Calculated properties

We ran DFT-PBEsol on MnFePt6 (space group P4/mmm, tetragonal) (biaxial ε∥ = +1.5%, (100) plane) and found that its length of lattice vector c is 7.860 Å, its calculated density is 18.17 g/cm^3, its mean NN distance is 2.720 Å, its shortest Mn–neighbor distance in the first coordination shell is 2.730 Å and its longest Mn bond length in the first coordination shell is 2.789 Å.
We ran DFT-PBE on AgInPCl (space group P3m1, trigonal) (biaxial ε∥ = +4.5%, (10-10) plane) and found that its length of lattice vector c is 7.410 Å, its calculated density is 4.122 g/cm^3, its mean NN distance is 2.443 Å, its shortest Cl–neighbor distance in the first coordination shell is 2.474 Å and its longest Cl bond length in the first coordination shell is 3.384 Å.